Computed values

Crystal	Space group	Functional	low-frequency dielectric constant	expt.
lanthanum indate	P6_3cm, #185	DFT-r2SCAN	14.3	LaInO3 (perovskite, Pnma): static permittivity = 39
TiMnIrGe	F-43m, #216	DFT-r2SCAN	51.4	-
YAgHfS4	Imma, #74	DFT-r2SCAN	18.3	-
Na5Gd4Si4O16F	I-4, #82	r2SCAN and HSE06	12.0	-